First-principles data

Crystal & Space group & Case & Method & Calculated electronic band gap [eV] \\
\hline
NbAlCr2S6 & R3 & - & HSE06 & 0.0 \\
AgIn & C2/m & +3% biaxial strain in the (001) plane, other dimensions held & GGA-PBEsol & 0.0 \\